DFT-r2SCAN gives Au4 Ca1 Sc1 (P4/mmm) a states at the Fermi level of 0.45 per eV per atom. DFT-r2SCAN gives Sc3 Ti4 (P63/m) a states at the Fermi level of 0.93 per eV per atom.